Task: estimate the r²SCAN result for USbS (P4/nmm).
Answer: density of states within about 0.2 eV of the Fermi level 0.582 states/eV per atom, spin polarisation near the Fermi level 74.71 % and largest spin moment on one atom 2.542 μB

Task: estimate the HSE06 result for monoclinic ordered Hf₀.₅Ti₀.₅O₂ (Pm, no. 6) (remark: doubtful).
Answer: mean electron mass 2.29 electron masses